DFT results

When TiSnS4 (P2/m) is calculated with r2SCAN+rVV10, the resistivity times mean free path along worst axis is 602 ×10⁻¹⁶ Ω m². When CaCu2GaS4 (I-42m) is calculated with r2SCAN (remark: metallic, and in good metals electrons carry most of the heat), the bulk over shear modulus is 2.46, the longitudinal sound speed is 5.00 km/s, the transverse sound speed is 2.57 km/s, the mean sound speed is 2.88 km/s, the Debye temperature is 322 K and the minimum lattice thermal conductivity is 0.80 W/(m K). When K2DyTmTe4 (P2/m) is calculated with r2SCAN+rVV10, the nearest neighbours (Tm–Te) is 3.06 Å, the nearest neighbours (Dy–Te) is 3.08 Å and the nearest neighbours (K–Te) is 3.46 Å. We ran r2SCAN on Fe2IrSi (F-43m) and found that its interband ε2 (0.5 eV) is 22, its interband ε2 (0.75 eV) is 14, its interband ε2 (1 eV) is 13, its interband ε2 (1.25 eV) is 24, its interband ε2 (1.5 eV) is 20 and its interband ε2 (2 eV) is 35.